{"compound": "zirconia (ZrO2)", "space_group": "Pca2_1, No. 29", "system": "interstitial Ag (Ag_i)", "method": "HSE06 hybrid DFT", "distance from the Ag atom to its nearest neighbour, O (charge +3) [Å]": 1.93, "distance from the Ag atom to its nearest neighbour, O (charge +2) [Å]": 2.00, "distance from the Ag atom to its nearest neighbour, O (charge +1) [Å]": 2.09, "distance from the Ag atom to its nearest neighbour, O (charge -1) [Å]": 2.25}